Simulation summary

[rev-vdW-DF2] the reaction Co(CO)2* → Co(CO)* + CO* on Al/Co-terminated CoAl(110) precovered with 6.6 CO per nm², 0.91 nm² cell: TS Co···C distance (bond cleavage) = 2.53 angstrom, ν‡ (magnitude of the imaginary frequency, fixed slab) = 94 cm-1, net adsorbate charge at the transition state from Bader analysis = -0.81 e, E_ZPE(TS) − E_ZPE(IS) = -0.03 eV
[r2SCAN] amorphous Ga-Zn oxide (Ga:Zn = 2:1), Ga atom (bonded to 4 O; 3.02 Å from the defect) at an O vacancy holding one H (charge +1; as H on metal; the missing O was bonded to 3 Ga; nearest metals Ga at 1.7 Å, Ga at 2.1 Å, Ga at 3.0 Å, Ga at 3.0 Å and Zn at 3.1 Å) (remark: not checked against measurements; a learned potential made the glass; without the cell's charged background, about 0.2 eV higher per unit of positive charge; with the core hole its sign may differ): Ga 1s binding energy shift in the initial-state approximation, relative to the Ga mean in the pristine film = 0.08 eV, defect-induced initial-state shift in the Ga 1s binding energy of the same atom = -0.01 eV
[PBEsol] P diffusion in bulk Ir (remark: the same calculation in r2SCAN missed its lab check): energy of substitutional P relative to the lowest-energy P configuration there = 0.00 eV, energy of the P–vacancy pair on the Ir lattice sites above the P ground-state configuration there = 1.00 eV
[HSE06] Si vacancy with N in place of C beside it near the interface of SiO2 on the polar faces of 4H-SiC, 4H-SiC(0001) Si-face/SiO2, interface no. 1, 3.2 Å on the semiconductor side (remark: one site in one model; this method missed its lab check): A_iso(C-13) at the site of maximum spin density, q = -2 = 116.5 MHz
[HSE06//r2SCAN+rVV10] surface formed by adsorbing HCl on bare GaAs(110) at an areal density of 2.2 nm⁻², 1.35 nm² surface cell (remark: r2SCAN+rVV10 missed its lab check on level shifts): E_VBM − E_vac for the upper half of the slab = -6.02 eV, LUMO level of the upper half of the slab relative to vacuum = -4.20 eV
[r2SCAN+rVV10] Mo(110), with half a layer of O in threefold hollows (2×1), band of the skeletal bend at N bonded to two C and two Mo (mixed with the antisymmetric Mo-N stretch of N bonded to two C and two Mo; the lower in wavenumber of 2 such; one mode per cell) at the reacting site after the step SiMe3(NMe2) → SiMe3* + NMe2*, 1.1 nm² cell (remark: the product may have lower forms): weight of the assigned motion in the band = 45 %
[PBEsol on HSE06 geometries] monoclinic HfO2, complex formed by a Nb substitutional on Hf and F in an interstitial position, charge -2, spin 1, about C1 symmetry, nucleus: Hf with 7 O at 2.00 to 2.32 Å, 3.8 Å from the atom with the most spin: integrated spin magnetization in the atom's Voronoi volume = 0.024 electrons
[DD-PBE0 on HSE06 geometries] 4H-SiC (P63mc, No. 186), complex formed by a Ga substitutional on Si and H in an interstitial position, 4H polytype, charge -1, spin 1/2, on the quasi-cubic site of Si, about Cs symmetry, nucleus: Ga with 4 C at 1.99 to 2.01 Å, part of the defect, 2.42 Å from the atom with the most spin (remark: this charge is never the stable one; the isotropic part lacks core polarization): ⁶⁹Ga isotropic hyperfine coupling = 75.0 MHz, dipolar hyperfine coupling T(⁶⁹Ga) (A∥ = A_iso + 2T) = 3.93 MHz
[G0W0@ωB97X-D3(BJ)//ωB97X-D3(BJ)] gaseous Rh(C5Me5), name: (pentamethylcyclopentadienyl)rhodium (remark: not checked against measurements): negative of the energy of occupied level 1 relative to vacuum, counted from the highest, degenerate levels grouped = 5.8 eV, negative of the energy of occupied level 2 relative to vacuum, counted from the highest, degenerate levels grouped = 6.9 eV, negative of the energy of occupied level 3 relative to vacuum, counted from the highest, degenerate levels grouped = 7.4 eV, negative of the energy of occupied level 4 relative to vacuum, counted from the highest, degenerate levels grouped = 7.7 eV, negative of the energy of occupied level 5 relative to vacuum, counted from the highest, degenerate levels grouped = 8.0 eV, negative of the energy of occupied level 6 relative to vacuum, counted from the highest, degenerate levels grouped = 8.2 eV
[optB88-vdW//rev-vdW-DF2] reaction CoCp2* → Co(cyclo[CCHCHCHCH])(Cp)* + H* on Co/Si-terminated CoSi(100) precovered with 10.2 H per nm², surface cell area 1.56 nm² (remark: the same calculation in rev-vdW-DF2 missed its lab check on clean surfaces' barriers; any barrier to entering the layer is left out): TS energy vs. gas-phase reactant = -0.73 eV
[PBEsol on HSE06 geometries] hexagonal BN, complex formed by an Al substitutional on B and N on the B site, at the measured lattice, charge -1, spin 1/2, about C1 symmetry, nucleus: Al with 3 N at 1.80 Å, part of the defect, 2.41 Å from the atom with the most spin (remark: this charge is never the stable one; a lower, rearranged state exists; the isotropic part lacks core polarization): ²⁷Al isotropic hyperfine coupling constant = 389 MHz, ²⁷Al anisotropic hyperfine constant b (A∥ = a + 2b) = 26.6 MHz
[optB88-vdW//rev-vdW-DF2] reaction Al(CH3CH(CH2)CH3)F2* → AlF2* + CH3CH(CH2)CH3* on Al-terminated D023-ZrAl3(110) (remark: this method puts whole depositions too far uphill): ΔE_rxn (species adsorbed separately) = 0.49 eV
[PBEsol on HSE06 geometries] α-Al2O3 (R-3c), Ca on Al's site next to Zr on Al's site, charge +1, spin 1/2, about C1 symmetry, nucleus: Ca with 6 O at 2.06 to 2.40 Å, part of the defect, 4.08 Å from the atom with the most spin (remark: the isotropic part lacks core polarization): ⁴³Ca Fermi-contact hyperfine constant = -5.81 MHz, anisotropic ⁴³Ca hyperfine constant b (A∥ = a + 2b) = -4.08 MHz
[rev-vdW-DF2] Si(111), with one OH on each top Si atom, ordered monolayer of the silanetriol C18H40O3Si (O-H* + R-Si(OH)3 → O-Si(OH)2R* + H2O, R = octadecyl), 3.13 × 10¹⁴ molecules/cm², 2 per cell (remark: this kind of calculation missed its lab check; such tilts were far too large; the silanes aren't cross-linked): mean chain tilt from the substrate normal = 57 degrees
[ωB97M-V//ωB97X-D3(BJ)] gas-phase ligand-exchange reaction Ti(CH3)Cl3 + SiH3N(CH3)2 → Ti(N(CH3)2)(CH3)Cl2 + SiH3Cl (remark: not checked against measurements): heat of reaction ΔH at 298 K = 7.0 kJ/mol, ΔrG(100 °C, 1 bar) = 7.2 kJ/mol, ΔrG(200 °C, 1 bar) = 7.6 kJ/mol, ΔrG(300 °C, 1 bar) = 8.2 kJ/mol, ΔrG(400 °C, 1 bar) = 8.7 kJ/mol
[r2SCAN] a Si vacancy near the interface of SiO2 on Si(111), 1.9 Å into the Si from interface 1, at a site bonded to 4 Si, Fermi level at the VBM of Si, against Si (remark: one site in one model; a nearby site is lower; a lower state of another sort isn't counted; not checked against measurements): ΔEf, charge state 0 = 3.17 eV, ΔEf, charge state -1 = 3.97 eV
[r2SCAN] Cu (Fm-3m), ordered alloy with Mg on 1 of 16 Cu sites, neutral Cu15Mg cell of symmetry Im-3m, in tension along [110], other stresses relaxed: bond length d of the most stretched Cu–Cu pair at a tensile strain of 7.5% = 2.748 angstrom, bond length d of the most stretched Cu–Cu pair at a tensile strain of 8.1% = 2.767 angstrom, bond length d of the most stretched Cu–Cu pair at a tensile strain of 8.8% = 2.788 angstrom, bond length d of the most stretched Cu–Cu pair at a tensile strain of 10% = 2.830 angstrom
[ωB97M-V/SMD//B3LYP-D4] the aqueous cleavage of the Si-C bond of SiF3-CH2F (a cluster model of a low-k film, as made or after a plasma) by F⁻, 3 further explicit waters, etchant at 1 mol/L, associative path (remark: this method missed its lab check; no saddle was found, so a constrained structure stands in for it): Eel(TS1, Si-F formation) − Eel(separated reactants) = -26.4 kJ/mol
[r2SCAN ΔSCF] a-Ga-Zn-O (cation ratio Ga:Zn = 1:2), O atom (of a hydroxyl; neighbours Ga at 1.94 Å (which has 3 O), Zn at 2.10 Å (4 O), Zn at 2.12 Å (4 O); H at 0.981 Å; 0.98 Å from the defect) at interstitial H (charge -1; as a hydroxyl; nearest metals Zn at 2.4 Å, Zn at 2.5 Å, Ga at 2.6 Å, Zn at 2.7 Å and Ga at 3.2 Å) (remark: a learned potential made the glass; the structure isn't a minimum in HSE06; metals trap two of the electrons, and in HSE06 such forms are almost never as stable as charge +1; includes a lasting rearrangement of the glass; without the cell's charged background, about 0.2 eV higher per unit of positive charge): O 1s core-level shift (CLS) from the mean O binding energy in the pristine film = 1.36 eV
[r2SCAN+rVV10] α-cristobalite SiO2(101) slab bearing 4.9 single silanols (≡Si-OH) per square nanometer of surface, band of the Si-O stretch of OH bonded to Al and Si (one mode per cell) at the reacting site after the step Al-O-H* + HfCl4 → Al-O-HfCl3* + HCl (earlier: AlMe3 monomer binds at O-H and loses Me as CH4, then H2O replaces the grafted group's Me with OH, releasing CH4 (twice)), cell area 1.6 nm² (remark: such values missed their lab check in r2SCAN+rVV10; the product may have lower forms): ω_harm = 847 cm-1, harmonic wavenumber ν̃ of the deuterated analogue (D instead of H) = 815 cm-1
[rev-vdW-DF2//r2SCAN+rVV10] β-Si3N4(0001) with 6.0 OH and 6.0 NH per nm², after adsorbing 0.7 HF per nm², reaction HF(g) → HF(surface, split or whole), 1.50 nm² cell (remark: not checked against measurements; the starting surface has a lower form): avg. reaction energy, zero to current coverage = -0.91 eV
[r2SCAN] amorphous In-Zn oxide (In:Zn = 1:1), Zn atom (with a share of the trapped electrons; neighbours O at 1.98 and 1.98 Å; H at 1.67 Å; nearest metal In at 2.57 Å; 1.53 Å from the defect) at an O vacancy with one H 2.0 Å away (charge -1; as H on metal; the missing O was bonded to 3 In and 1 Zn; the metals nearest to the vacant site are Zn at 1.5 Å, In at 2.0 Å, In at 2.3 Å, In at 2.8 Å and In at 3.0 Å) (remark: a learned potential made the glass; it may ionize in a larger cell; metals trap two of the electrons, and in HSE06 such forms are almost never as stable as charge +1): Δns in the atomic sphere relative to the same atom without the defect = 0.08
[r2SCAN] amorphous In-Zn oxide (In:Zn = 1:5), Zn atom (bonded to 4 O; 3.16 Å from the defect) at interstitial H (charge +1; as a hydroxyl; nearest metals Zn at 2.2 Å, Zn at 2.4 Å, Zn at 2.4 Å, Zn at 2.7 Å and In at 2.7 Å) (remark: not checked against measurements; a learned potential made the glass; includes a lasting rearrangement of the glass; without the cell's charged background, about 0.2 eV higher per unit of positive charge; with the core hole its sign may differ): Zn 1s binding energy shift in the initial-state approximation, relative to the Zn mean in the pristine film = -0.14 eV, defect-induced initial-state shift in the Zn 1s binding energy of the same atom = 0.12 eV
[RPBE//rev-vdW-DF2] adsorbed CH3CH(CH3)N on the Al/Cu-terminated (001) facet of the η2 phase of CuAl (lattice parameters a > c > b) (remark: the same calculation in rev-vdW-DF2 missed its lab check): energy of formation from CH4(g), NH3(g) and H2(g) = 2.89 eV
[r2SCAN on HSE06 geometries] MgO (Fm-3m, No. 225), complex formed by a Na substitutional on Mg and a Ti substitutional on Mg, charge 0, spin 1/2, about Cs symmetry, nucleus: O with 1 Ti at 1.98 Å, 4 Mg at 2.04 to 2.22 Å and 1 Na at 2.24 Å, 1.98 Å from the atom with the most spin (remark: in a test radical the isotropic part was over 25% off the all-electron value): ¹⁷O Fermi contact term = 3.08 MHz, anisotropic part b of the ¹⁷O hyperfine interaction (A∥ = a_iso + 2b) = 0.52 MHz
[LAK on r2SCAN geometries] amorphous phase of In-Ga-Zn-O with 2:1:3 cation stoichiometry, O atom (bonded to 4 Zn; 3.19 Å from the defect) at an O vacancy holding one H (charge -1; as H on metal; the missing O was bonded to 1 In and 3 Zn; nearest metals Zn at 2.0 Å, Zn at 2.2 Å, In at 2.2 Å, Zn at 2.4 Å and Zn at 3.2 Å) (remark: such values missed their lab check; a learned potential made the glass; it may ionize in a larger cell; metals trap two of the electrons, and in HSE06 such forms are almost never as stable as charge +1): oxygen-17 quadrupolar coupling C_Q = -1.71 MHz
[HSE06] rutile SnO2, complex formed by an In substitutional on Sn and a Nb substitutional on Sn, most stable geometry for each charge state (remark: not checked against measurements): hydrostatic strain-induced shift in formation energy for charge state q = 0 at ΔV/V = -1.5% = 37 meV, hydrostatic strain-induced shift in formation energy for charge state q = 0 at ΔV/V = +1.5% = -36 meV, strain-induced shift in formation energy under -2% in-plane biaxial strain on (001), charge state q = 0 = 80 meV, strain-induced shift in formation energy under +2% in-plane biaxial strain on (001), charge state q = 0 = -74 meV, strain-induced shift in formation energy for charge state q = 0, uniaxial stress along [100], ε = -1% = 8 meV, strain-induced shift in formation energy for charge state q = 0, uniaxial stress along [100], ε = +1% = -8 meV
[r2SCAN with HSE06 band edges] wurtzite ZnO (P63mc, No. 186), Si substitutional on O, under the most favourable growth conditions for the dopant, Δμ_Si = -2.73 eV and Δμ_O = -3.28 eV relative to the elemental phases (remark: an unsure finite-size correction; not checked against measurements): energy of formation for net charge +6 with the electron chemical potential at the VBM = -3.63 eV, energy of formation for net charge +5 with the electron chemical potential at the VBM = -2.70 eV, energy of formation for net charge +4 with the electron chemical potential at the VBM = -2.77 eV, energy of defect formation with the Fermi level at the gap centre = 2.31 eV
[r2SCAN+rVV10//rev-vdW-DF2] reaction Co(tmeda)Cl2* → Co(CH3N(CH3)CH2CHN(CH3)CH3)Cl2* + H* on Co(0001), tmeda: tetramethylethylenediamine (remark: the same calculation in rev-vdW-DF2 missed its lab check; a bond is so stretched that an adsorbate may be little more than its pieces; its magnetic state may differ from rev-vdW-DF2's; the barrier may be far too high, as the path may not begin at the reactant's lowest pose; it probably has a faster way to split; further bonds break past the saddle): activation barrier relative to the adsorbed reactant = 3.34 eV
[HISS] near-interface V_O, SiO2 on Si-strained Si0.75Ge0.25(001), 0.9 Å into the Si0.75Ge0.25 from interface 1, total charge 0, reaction: Si-Si + HCl → Si-Cl + H-Si (remark: one path at one site in one model; more than one step, with one saddle converged; not checked against measurements): ETS relative to neutral site + HCl(g) = 1.40 eV
[PBEsol on HSE06 geometries] HfZrO4 (Pc, No. 7), W substitutional on Hf, polar orthorhombic structure, Hf and Zr in alternate (001) atomic planes, charge -2, spin quantum number 1, close to C1 point symmetry (remark: this charge is never the stable one): total net spin on hafnium atoms = 0.08 electrons, total net spin on oxygen atoms = 0.47 electrons, total net spin on tungsten atoms = 1.39 electrons, total net spin on zirconium atoms = 0.06 electrons
[r2SCAN] La-for-Zr substitution in amorphous Ni50Zr50, average over sites (remark: a learned potential made the glass): net atomic charge of La from Bader analysis = 0.80 e, atoms-in-molecules (AIM) volume of La = 21.1 Å3, La magmom = 0 μB, NN distance around La = 2.63 angstrom